Calculations on Cd4SnS5 [I4/mmm] with r²SCAN yield a formation energy of -0.67 eV/atom.

With MACE-MPA-0 (machine-learned potential), we obtain for tetragonal Ag2GePSr [No. 107] a formation energy of -0.43 eV/atom.